Calculated properties

At the r2SCAN+rVV10 level, one CO2 molecule in amorphous SiO2 (at one cell's lowest site, centred 3.09 Å from the nearest atom of the undisturbed glass, closest contact C to O 3.06 Å, at rest) (remark: a learned potential made the glass) shows a 7th highest harmonic eigenfrequency of the guest with the glass immobilised of 60 cm-1, a 8th highest harmonic eigenfrequency of the guest with the glass immobilised of 40 cm-1 and a 9th highest harmonic eigenfrequency of the guest with the glass immobilised of 30 cm-1.
At the r2SCAN+rVV10 level, one CH4 molecule in porous low-k organosilicate glass (SiCOH) with two methyl groups per three Si atoms (simulated as Si27C18O45H54) (at one cell's lowest site, centred 2.9 Å from the nearest atom of the undisturbed glass, closest contacts H to H 2.53 Å and H to H 2.57 Å, at rest) (remark: the glass is a bond-switching model) shows a 7th highest harmonic eigenfrequency of the guest with the glass immobilised of 1320 cm-1, a 8th highest harmonic eigenfrequency of the guest with the glass immobilised of 1320 cm-1, a 9th highest harmonic eigenfrequency of the guest with the glass immobilised of 1310 cm-1, a 10th highest harmonic eigenfrequency of the guest with the glass immobilised of 160 cm-1, a 11th highest harmonic eigenfrequency of the guest with the glass immobilised of 140 cm-1 and a 12th highest harmonic eigenfrequency of the guest with the glass immobilised of 130 cm-1.